First-principles data

We ran PBEsol on the (101) surface plane of monoclinic Sn₅Te₇ (#12) and found that its surface energy is 0.20 J m-2.
When the (0001) surface plane of trigonal Sr₅Ta₄O₁₅ (#165) is calculated with r2SCAN, the surface energy is 0.83 J m-2.